First-principles data

| compound | system | method | remark | result |
|---|---|---|---|---|
| a-SiO₂ (F coverage: 4.1 nm⁻²) | (1-ethyl-1,4-cyclohexadiene)(ethylbenzene)ruthenium adsorbed, 1.45 nm² supercell | ωB97M-V//r2SCAN+rVV10 | not checked against measurements; crowded by its periodic images; one patch of a glass that a learned potential made; the slab has a lower form | non-dissociative adsorption energy (negative if bound) -0.92 eV |
| amino-functionalized HfO₂(001) (monoclinic phase, μ-NH₂ coverage 3.8/nm², μ-OH coverage 3.8/nm²) | reaction N-H* + MoO2Cl2 → N-MoO2Cl* + HCl, 1.06 nm² supercell | HSE06-D3(BJ)//r2SCAN+rVV10 | r2SCAN+rVV10 missed its lab check on barriers; a higher saddle may lie on the way; the slab has a lower form | barrier height measured from the adsorbed state 1.24 eV; ETS relative to the separated reactants -0.90 eV |
| bare W(110) slab | MoOCl4 adsorbed on a full inhibitor layer of butanethiol (bound by BuSH → C4H9S* + ½ H2; 6.1 per nm²), 1.48 nm² supercell | rev-vdW-DF2//r2SCAN+rVV10 | not checked against measurements; the adsorbed precursor is ionized, so this holds only at about one per cell | non-dissociative adsorption energy (negative if bound) -1.55 eV |
| bare Ru(0001) slab | reaction Co(CO)3(NO) → Co(CO)2(NO)* + CO*, cell footprint 1.01 nm², gas pressure set to 10 Pa | transition-state theory on rev-vdW-DF2//r2SCAN+rVV10 | this method missed its lab check on sticking probabilities; the product can fall back, so it assumes a further step that takes 1 s; the saddle may be that of another motion | lg(r_net / s⁻¹) per site, competing pathways excluded, T = 150 °C 2.2; lg(r_net / s⁻¹) per site, competing pathways excluded, T = 250 °C 2.0; lg(r_net / s⁻¹) per site, competing pathways excluded, T = 350 °C 1.9; lg(r_net / s⁻¹) per site, competing pathways excluded, T = 450 °C 1.8 |
| clean (100)-oriented TiN surface | full inhibitor layer of 1-hexene (bound by BuCHCH2 → C6H11* + ½ H2), 1.78 nm² supercell, coverage of 3.4 molecules/nm² | rev-vdW-DF2//r2SCAN+rVV10 | r2SCAN+rVV10 missed its lab check on layers' densities and losses; its electronic state is in doubt; the full layer is unfavourable at 200 °C and 100 Pa; this layer may not form | mean reaction energy per molecule -0.40 eV |
| bare Cu(111) slab | bis(cyclopentadienyl)dimethylhafnium adsorbed on a full inhibitor layer of pyridine (bound by pyridine → C5H4N* + ½ H2; 4.7 per nm²), 1.48 nm² supercell | rev-vdW-DF2//r2SCAN+rVV10 | not checked against measurements | non-dissociative adsorption energy (negative if bound) -0.54 eV |